Calculations on Bi2HgO4 (C2/m) with r2SCAN+rVV10 yield a Hg–O nearest-neighbor distance of 2.00 Å and a Bi–O nearest-neighbor distance of 2.14 Å. Calculations on K6O2BrCl (Cmmm) with r2SCAN+rVV10 yield a K–O nearest-neighbor distance of 2.57 Å, a K–Cl nearest-neighbor distance of 3.29 Å and a K–Br nearest-neighbor distance of 3.33 Å. Calculations on CsLu(SeO4)2 (P-3) with r2SCAN yield a Se–O nearest-neighbor distance of 1.62 Å, a Lu–O nearest-neighbor distance of 2.19 Å and a Cs–O nearest-neighbor distance of 3.25 Å. Calculations on UHf3N4 (R-3m) with r2SCAN yield a Hf–N nearest-neighbor distance of 2.21 Å and a U–N nearest-neighbor distance of 2.48 Å.